[r2SCAN] K3Au3As2 (R-3m), neutral K vacancy (18-fold site), 32-atom cell, from the pure elements: E_f = 2.1 eV
[r2SCAN+SOC] half-Heusler IrZrAs, Fe_{Ir} center, 1 in 8: total spin moment ms of the cell = 0.991 μ_B, max. atomic spin moment ms = 1.361 μ_B, maximum absolute site-resolved orbital moment m_orb = 0.016 μ_B
[HSE06] TiHfMg2N4 (P2/m), neutral V_{Ti} center, 32-atom cell (remark: doubtful: the moment doesn't fit the electron count, so bands are partly filled on this k-mesh): calculated largest energy gap near the Fermi level = 0.241 eV, calculated E_gap (HOMO-LUMO) = 0.000 eV, total spin moment ms of the cell = 2.75 μ_B, max. atomic spin moment ms = 0.458 μ_B
[r2SCAN] RhZr3N, (110)-oriented slab, about 9 Å thick (on the ordered crystal's own axes): D(E) averaged from about 0.2 eV below to about 0.2 eV above EF = 0.789 states/eV per atom
[HSE06] AlIn2PSb2 (100) (I-4m2), 4.4 Å film: calculated Eg = 1.5 eV
[r2SCAN] Ru3Zr2Hf (P-3m1): calculated Eg = 0.0 eV
[MACE-MPA-0 (machine-learned potential)] GaNi2La2 (010) (C2/c), 8.2 Å film: surface energy σ = 1.0 J/m2
[PBEsol+SOC] In2CuMn (P4/mmm): D(E) averaged from about 0.4 eV below to about 0.4 eV above EF = 0.448 states/eV per atom, max. atomic spin moment ms = 3.018 μ_B, maximum absolute site-resolved orbital moment m_orb = 0.018 μ_B, E_mix (ref. MnIn and CuIn, both P4/mmm) = -33.03 meV/atom